Calculated properties

Compound	System	Method	Remark	Result
the reaction H2* + F* → HF* + H* on Mo(110) precovered with 10.7 F per nm²	1.12 nm² cell	harmonic transition-state theory on rev-vdW-DF2	this method missed its lab check on clean surfaces' barriers; an adsorbed state may be short-lived; the layer rearranges into a higher form than its reference, and a lower one may exist; the layer has a lower arrangement that the search missed	log10 of the site-normalized forward rate constant in s⁻¹ at unit coverages, 200 °C 2.4; log10 of the site-normalized forward rate constant in s⁻¹ at unit coverages, 300 °C 4.3; log10 of the site-normalized forward rate constant in s⁻¹ at unit coverages, 400 °C 5.5
dissociation of adsorbed CHNH2 into adsorbed CHNH and H on Ru(10-11)	-	harmonic transition-state theory on RPBE//rev-vdW-DF2	-	log10 of the forward rate constant in s⁻¹ at 200 °C 5.8; log10 of the forward rate constant in s⁻¹ at 300 °C 7.1; log10 of the forward rate constant in s⁻¹ at 400 °C 8.0; common logarithm of the rate constant of the back reaction in s⁻¹ per site, at 300 °C and unit coverages 0.5